Formula & Symmetry & System & Functional & Remark & Result \\
\hline
Ce$_2$WC$_2$ (001) & P4$_2$/mnm, no. 136 & terminated by 2 Ce over C & DFT-r2SCAN & - & surface energy 1.08 J/m² \\
α-alumina & - & carbon-hafnium pair (C$_{Al}$–Hf$_{Al}$) & PBE0 & - & binding energy (positive if they attract) (C_Al(+1) + Hf_Al(+1) → C_Al–Hf_Al(+2)) 0.71 eV \\
monoclinic Ba$_2$BiTaO$_6$ & - & fluorine on the oxygen site (F$_{O}$), site 8j at 0.03 0.27 0.31 & DFT-HSE06 & The perfect crystal gains by a distortion that a defect or a carrier set off in another calculation, so it is probably unstable at 0 K, and these numbers are for the undistorted form & transition level above valence band (+1/-1) 2.88 eV; transition level below conduction band (+1/-1) 0.65 eV \\
SrTiO3 & P4mm & Sr on Ti's site & DFT-HSE06 & further charges may be stable; By its imaginary polar vibration the perfect crystal would distort at 0 K, and these numbers are for the undistorted form & transition level above valence band (-1/-2) 0.57 eV; transition level below conduction band (-1/-2) 2.79 eV \\